First-principles data

We ran DFT (LDA) on SnGeO2 (P4/nmm) (-0.75% biaxial strain in the (001) plane) and found that its energy difference ΔE with respect to the unstrained lattice is 1.198 meV per atom and its half-trace of the in-plane stress tensor (compression negative) is -1.746 GPa.
When MnFe5Se6 (P-3m1) is calculated with DFT (r2SCAN), the DOS within ~0.4 eV of E$_F$ is 0.683 states/eV per atom, the near-E$_F$ spin polarization is -10.18 % and the highest spin magnetic moment among all atomic sites is 3.760 μB.
Experimentally, SnSe (Pnma) has a Poisson's ratio of 0.37 (ultrasonic pulse echo). Experimentally, SnSe (α, Pnma) has a shear modulus of 16 GPa and a Young's modulus of 39 GPa. When NaCl-type SnSe is calculated with DFT (r2SCAN), the Voigt–Reuss–Hill shear modulus is 32.33 GPa, the VRH-averaged elastic modulus E is 80.84 GPa, the elastic stiffness coefficient c$_{11}$ is 137.6 GPa, the elastic stiffness coefficient c$_{12}$ is 12.12 GPa, the elastic stiffness coefficient c$_{44}$ is 20.04 GPa and the Hill-averaged Poisson ratio is 0.250.
When ZrV$_4$N$_5$ (I4/mmm, No. 139) is calculated with PET-OMat-S (machine-learned potential), the volume is 9.6 Å3/atom.
When K2CdSiSe4 (I-4) (+1.5% uniaxial strain along [110]) is calculated with PET-OMAD-S (machine-learned potential), the minimum optical phonon frequency ω$_{min}$ at the Γ point (imaginary modes negative) is 23.63 cm^-1.
When TiBiFe2O6 (R3) is calculated with DFT (PBEsol) (remark: not the ground state), the formation energy per atom is -1.71 eV per atom.
When MoHfCN (I$\bar{4}$m2, No. 119) is calculated with MS2 (remark: doubtful: it includes the strain energy of another functional's geometry), the formation energy per atom is -0.72 eV per atom.
When CuPt-ordered InP$_{0.5}$As$_{0.5}$ ((0001) biaxial strain, ε$_∥$ = +2%, ε$_⊥$ = 0) is calculated with DFT (PBEsol), the minimum optical phonon frequency ω$_{min}$ at the Γ point (imaginary modes negative) is 48.19 cm^-1.
We ran GFN1-xTB (tight binding) on CoSi (P63/mmc) and found that its volume is 12.9 Å3/atom.
When ReNb$_3$S$_4$Se$_4$ (P3m1, No. 156) is calculated with LDA (VWN), the DOS within ~0.4 eV of E$_F$ is 0.702 states/eV per atom.
When MgGeO2 (P4mm) (at 1.5 GPa) is calculated with DFT (LDA), the theoretical E$_{gap}$ is 1.46 eV.
When CsCaH$_3$ (Pm$\bar{3}$m, No. 221) (+1% equibiaxial strain in (111)) is calculated with r²SCAN+D4, the ε$_s$ is 8.3.
When Ti4Ta3VC8 (C2/m) is calculated with PET-OMAD-S (machine-learned potential), the Voigt–Reuss–Hill shear modulus is 164.7 GPa, the VRH-averaged elastic modulus E is 409.4 GPa, the Hill-averaged Poisson ratio is 0.243, the polycrystalline longitudinal sound velocity is 7.341 km/s, the polycrystalline shear wave velocity is 4.275 km/s and the θ$_D$^el is 652.1 K.
When Ba$_2$ZrTiO$_6$ (P4/mmm, No. 123) (at 2 GPa) is calculated with rigid-ion Morse (force field), the volume is 13.7 Å3/atom.
We ran MACE-MPA-0 (machine-learned potential) on ScLa$_2$InO$_6$ (R3, No. 146) and found that its volume is 14.3 Å3/atom.
We ran rSCAN on InSc3O6 (Pm) and found that its theoretical minimum direct energy gap is 3.305 eV.
We ran PBE+U on Tl$_2$CrO$_3$ (Cmcm, No. 63) and found that its highest spin magnetic moment among all atomic sites is 2.130 μB.
We ran PET-MAD-S 1.6 (machine-learned potential) on vacancy-ordered double perovskite Rb$_2$SeBr$_6$ and found that its volume is 33.5 Å3/atom.
We ran PET-OMat-S (machine-learned potential) on In$_4$NPAs$_2$ (R3m, No. 160) and found that its minimum optical phonon frequency ω$_{min}$ at the Γ point (imaginary modes negative) is 34.45 cm^-1.
We ran DFT (LDA) on TiPdNi$_2$Si$_4$ (Pm, No. 6) (-1% equibiaxial strain in (001)) and found that its volume is 13.0 Å3/atom.
When TiCr$_2$Ga$_6$ (C222, No. 21) is calculated with SevenNet-l3i5 (machine-learned potential), the volume is 15.0 Å3/atom.
When Mn$_2$FeB$_2$O$_6$ (Pnnm, No. 58) is calculated with DFT (r2SCAN), the highest spin magnetic moment among all atomic sites is 4.570 μB.
We ran PET-OMAD-S (machine-learned potential) on Ga$_2$Al$_3$NP$_4$ (Cm, No. 8) ((100) biaxial strain, ε$_∥$ = -1.5%, ε$_⊥$ = 0) and found that its energy difference ΔE with respect to the unstrained lattice is 5.935 meV per atom and its half-trace of the in-plane stress tensor (compression negative) is -3.625 GPa.
We ran DFT (PBE) on Cs$_2$AgYCl$_6$ (Fm$\bar{3}$m, No. 225) and found that its average electron effective mass is 0.40 mₑ.
We ran PET-OMat-S (machine-learned potential) on ZrTiSiGe (Pmmm, No. 47) and found that its bulk modulus B$_0$ is 113 GPa.
We ran DFT (PBEsol) on Fe3Co5 (Pmm2) and found that its DOS within ~0.2 eV of E$_F$ is 0.871 states/eV per atom, its near-E$_F$ spin polarization is -66.55 % and its highest spin magnetic moment among all atomic sites is 2.757 μB.
We ran AM05 on BaFe$_2$Se$_3$ (Cmcm, No. 63) (remark: doubtful: it includes the strain energy of another functional's geometry) and found that its formation energy per atom is -0.78 eV per atom.
When Ti3Ta5C4 (P3m1) is calculated with PW91 (remark: doubtful: the average over energy may be far from the value at the Fermi level itself, and can even change the other way), the DOS within ~0.4 eV of E$_F$ is 0.618 states/eV per atom.
When SiC (alpha, wurtzite, P63mc) is measured, the hole mass is 1 m_e (300 K). We ran GFN1-xTB (tight binding) on SiC (P$\bar{6}$m2, No. 187) (remark: doubtful) and found that its harmonic average of the effective mass of holes over crystal directions is 1.726 mₑ.
When AlInGa2O6 (P-3m1) is calculated with rSCAN (remark: doubtful: it includes the strain energy of another functional's geometry), the formation energy per atom is -2.19 eV per atom.
We ran HSE06@PBE on a sheet of AlAs and found that its ionisation energy is 5.66 eV.
When Fe$_5$PtNi$_4$ (P4/mmm, No. 123) (applied [100]–[001] shear of +1.8%) is calculated with DFT (PBEsol), the theoretical E$_{gap}$ is 0.00 eV.